At the r²SCAN+rVV10 level, the reaction SnH4(g) → SnH3* + H* (dissociative adsorption; SnH3 goes to the Si adatom and H to the Si rest atom) at an adatom and the nearest rest atom (bare Si and bare Si) on clean Si(111)-2×2 with adatoms (1.54 nm² cell) (remark: other bonds change too; the product isn't quite the equation's) shows a zero-point vibrational contribution to the energy of reaction, with the separated reactants as the zero of energy and the product as the final state of 0.05 eV.